Calculated properties

PBEsol+D3 run on CdK2Br2Cl2 (C2/m) (remark: doubtful: it includes the strain energy of another functional's geometry) finished: mixing energy relative to K2CdBr4 and K2CdCl4 in the C2/m structure = 5.821 meV per atom